Simulation summary

SnGe (P-1), In substituting for Sn (site 2 of 3), 1 in 12 by HSE06 → substitution energy 0.44 eV
Sn₅MgTe₆ (C2/m), gallium dopant on a tin site (site 2 of 3), 1/15 substitution by r2SCAN (remark: doubtful) → substitution energy 0.34 eV